formula	symmetry	case	functional	remark	average electron effective mass [m_0]	experiment
Cs4WTeO6	P3	-	GGA-PBE	doubtful	2.28	-
WMoS2Se2	P3m1	-	vdW-DF-C09	-	0.55	-
Pb2SbTaO6	Amm2	-	GGA-PBEsol	-	0.60	-
pyrite-type tin dioxide	Pa-3	at 8 gigapascals	GGA-PBE	-	0.14	SnO2 (P42/mnm) at ambient pressure: electron mass 0.3 m_e (density-of-states)
Ge2COS	Cc	-0.75% (001) biaxial strain	GGA-PBEsol	-	0.37	-
Na3ZnCl5	I4/mcm	-	GGA-PBEsol	-	0.38	-
ScGe2SbTe5	P3m1	-	DFT-LDA	doubtful	0.26	-
Li4AgCl5	R-3m	-	r²SCAN	-	0.78	-
wurtzite aluminum nitride	P6_3mc	+0.5% (10-10) biaxial strain	GGA-PBEsol	-	0.29	-
tetragonal barium titanate	P4mm	at 2.5 gigapascals	GGA-PBE	-	0.63	BaTiO3 (P4mm) at ambient pressure: electron mass 6.5 m_e
SrPbHf2O6	Fm-3m	-	GGA-PBE	-	0.35	-
Ga2SeS	P-6m2	-	GLLB-SC	-	0.19	-
InSbSeTe2	-	nanosheet	GGA-PBE	-	0.30	-
GaBP2	R3m	-1.6% (0001) biaxial strain	r2SCAN+D3(BJ)	-	0.31	-
KNaPt4Se3S3	Cm	+1.6% (001) biaxial strain, out-of-plane dimension fixed	GGA-PBE	-	0.41	-
barium stannate	I4/m	fixed BaTiO3 cell	r²SCAN	-	0.37	BaSnO3 (cubic perovskite, Pm-3m): electron mass 0.36 m_e (film, 7.6e+20 carriers per cm³, degenerate n-type)
GaAlN2	P3m1	+2% uniaxial strain along [1-100]	GLLB-SC	-	0.25	-
Ta2O5	Cmmm	+1.5% uniaxial strain along [010], other dimensions held	GGA-PBEsol	doubtful	0.40	-
NaLiC2	Imm2	-	r2SCAN+D3(BJ)	-	0.76	-
Sn2S3Se	Cm	at 3 gigapascals	PBE+D3(BJ)	doubtful	0.27	-
Li2SrNb2O7	I4/mmm	+1.5% uniaxial strain along [001]	GGA-PBE	-	0.42	-
natrite (sodium carbonate)	-	-	PBE+D3	-	0.62	-
In4Si3O12	I-43d	-	GGA-PBE	-	0.28	-
Ge3Si3N8	C2	fixed Zr3Si3N8 cell	GGA-PBE	-	0.22	-